Calculated properties

- Si dangling bond back-bonded to two C and one O near the SiO$_{2}$/3C-SiC(001) interface, 0.8 Å into the 3C-SiC from interface 1, total charge +1, reaction: Si-H + H on an anion → bare Si + H2: DFT-r2SCAN (remark: one path at one site in one model; a higher saddle may be missing; the same calculation in HSE06 missed its lab check) energy of the transition state relative to the neutral dangling bond alone, H2 in the gas and a hole at the valence edge of 3C-SiC -0.21 eV